Computed values

compound & case & theory & remark & result \\
\hline
Si(111), with one F on each top Si atom & etch step (*Si)3Si• + CF3I(g) → (*Si)3SiI + CF3(g) (the dangling bond taking I from CF3I), 1.15 nm² cell & rev-vdW-DF2//r2SCAN+rVV10 & not checked against measurements & adsorption energy before reaction (negative if bound) -0.38 eV; reaction energy (from the separated reactants to the separated products) -0.51 eV; reaction energy (from the separated reactants to the adsorbed products, before desorption) -0.63 eV; desorption energy of the gaseous product 0.12 eV \\
Si in place of Al paired with C in place of N at the 180° domain wall on (11-20) in wurtzite AlN & the armchair inversion boundary, charge 0, defect at (0.333, 0.667, 0) and (-0.333, 0.333, 0) of the non-polar parent's cell, one defect per 107 Å² of wall & PBEsol on r2SCAN+rVV10 geometries & not checked against measurements & binding energy to the wall (positive if they attract) 0.034 eV; size of its energy difference between the two domains 0.000 eV \\
amorphous indium zinc oxide (1:5 In:Zn) with one O replaced by Cl & E_F = E_C, relative to ½Cl2 and ½O2, O site bonded in the pristine host to Zn at 1.96, 1.98 and 2.00 Å and In at 2.23 Å & HSE06 (relaxed in HSE06) & a learned potential made the glass; not checked against measurements; one site in one model & formation energy (charge +1) 1.47 eV \\
rearranged form of amorphous HfO2 with F, after replacing 3.3 O per nm² by 2 F each & reaction O(surface) + 2 HF(g) → 2 F(surface) + H2O(g), 1.20 nm² cell & (RPA+rSE)@PBEsol//r2SCAN+rVV10 & not checked against measurements; a rebuilt layer, which a real surface needn't reach; one patch of a glass that a learned potential made; rSE may overbind here; the slab may be too thin & mean reaction energy (from zero up to this coverage) -1.68 eV \\